Simulation summary

[GGA-PBEsol] 2H-barium manganite (P63/mmc) (remark: not the ground state): lattice parameter a = 5.671 angstrom, cell parameter along the c axis = 4.852 angstrom, D_calc = 5.904 g/cm³, ⟨dNN⟩ = 2.089 angstrom, average distance between Ba and its 12 nearest neighbours = 2.934 angstrom [lab value: a = 5.7, c = 4.8 Å (BaNiO3 type, low-temperature form); BaMnO3 (β, hexagonal, P63/mmc): density = 6.07 g/cm³ (pycnometry)]
[rVV10] monoclinic WSeTe (Cm): lattice parameter a = 28.29 angstrom, length of lattice vector b = 3.472 angstrom, cell parameter along the c axis = 6.005 angstrom
[r²SCAN] monoclinic In2Ga3Sb5 (Cm): lattice parameter a = 7.720 angstrom, length of lattice vector b = 4.457 angstrom, cell parameter along the c axis = 18.43 angstrom
[GGA-PBEsol] In2AlGaS6 (R3), Sn substituting for In (site 1 of 2), 1 in 6: lattice parameter a = 6.348 angstrom, cell parameter along the c axis = 16.97 angstrom, average bond length at the dopant site (6 nearest neighbors) = 2.664 angstrom, ΔV/V (per-atom volumes) = 0.819 %
[GGA-PBEsol] trigonal SnSi4C5 (P3m1), gallium-on-silicon substitution (Ga_Si) (site 3 of 4), substituted fraction x = 1/12: lattice parameter a = 3.180 angstrom, cell parameter along the c axis = 13.15 angstrom, average bond length at the dopant site (4 nearest neighbors) = 2.042 angstrom, ΔV/V (per-atom volumes) = 0.964 %
[GGA-PBEsol] orthorhombic Hf2ZrNbN4 (Cmmm), chlorine-on-nitrogen substitution (Cl_N) (next to 4 Hf, 1 Nb and 1 Zr), substituted fraction x = 1/16: lattice parameter a = 6.386 angstrom, length of lattice vector b = 9.059 angstrom, cell parameter along the c axis = 3.209 angstrom, average bond length at the dopant site (6 nearest neighbors) = 2.485 angstrom, ΔV/V (per-atom volumes) = 3.021 %
[GGA-PBEsol] CaF2-type nickel disilicide: lattice parameter a = 5.389 angstrom, D_calc = 4.876 g/cm³, ⟨dNN⟩ = 2.333 angstrom, average distance between Ni and its 8 nearest neighbours = 2.333 angstrom [lab value: a = 5.395 Å (fluorite), density = 4.83 g/cm³]
[GGA-PBEsol] WCu5 (P6322): lattice parameter a = 4.451 angstrom, cell parameter along the c axis = 8.540 angstrom